Computed values

Q: What does GGA-PBE give for FeGe2TaO6 (Fm-3m)?
A: The theoretical density is 6.892 g/cm³, the average nearest-neighbor distance ⟨dNN⟩ is 2.062 Å, the unit cell dimension a is 7.723 Å and the average distance between Ge and its 12 nearest neighbours is 2.731 Å.

Q: What does RPBE give for a Sn_In center in InGaAl3As5 (R3m) (sublattice concentration 1/4)?
A: The calculated maximum gap around the Fermi energy is 0.517 eV and the calculated energy separation between the highest filled and lowest empty states is 0.000 eV.

Task: estimate the r²SCAN result for the Sc5InN6 (100) surface (C2/m) (6.8 Å thick layer).
Answer: IP 3.9 eV

Q: What does GGA-PBEsol give for the TiTa2 (0001) surface (P-3m1) (5.7 Å thick layer)?
A: The γ_surf is 2.8 J/m^2.

Task: estimate the LDA result for the (100) facet of anhydrite (calcium sulfate) (Cmcm) (7.0 Å thick layer).
Answer: IP 7.8 eV

Q: What does PBEsol+D3 give for ordered BeTe0.25Se0.75 (P-43m)?
A: The calculated bandgap energy is 3.6 eV.

Task: estimate the GGA-PBEsol result for a sheet of In3Al3Se4Te2 (remark: doubtful).
Answer: electron affinity χ 3.8 eV

Q: What does HSE06@PBE give for the zinc silicon nitride (11-20) surface (R3m) (7.6 Å thick layer)?
A: The IP is 6.5 eV.

Q: What does HSE give for a free-standing 2D crystal of Sb2SSeTe (R3m) (layer number N = 1)?
A: The calculated bandgap energy is 1.3 eV.

Task: estimate the r2SCAN+D3(BJ) result for a slab model of the (001) surface of tantalum disilicide (thickness of about 8 Å, with substitution of the outermost Si by Al).
Answer: work function 3.1 eV

Task: estimate the MACE-MPA-0+D3(BJ) (machine-learned potential) result for Zr3GeSi2N8 (Pm).
Answer: cell volume per atom 14 Å³/atom

Task: estimate the GGA-PBE result for the AlBN2 (010) surface (Cm) (4.1 Å thick layer).
Answer: calculated lowest direct band-gap energy E_dir 1.435 eV

Task: estimate the PET-MAD-S 1.6 (machine-learned potential) result for Zr substituting for Hf (next to 3 C and 3 N) in Hf2CN (R-3m) (under -0.5% of biaxial strain in the (0001) plane ({111} on the underlying cubic axes), 1 in 16).
Answer: substitutional energy 0.0 eV

Q: What does PET-OMat-S+D3(BJ) (machine-learned potential) give for the (10-10) surface of wurtzite ZnS (P63mc) (6.7 Å film)?
A: The γ_surf is 0.6 J/m^2.

Task: estimate the rev-vdW-DF2 result for In4S4TeSe (P1).
Answer: E_form -0.5 eV atom⁻¹

Task: estimate the MS2 result for CaCu5 (P6/mmm) (remark: doubtful: it includes the strain energy of another functional's geometry).
Answer: E_form -0.1 eV atom⁻¹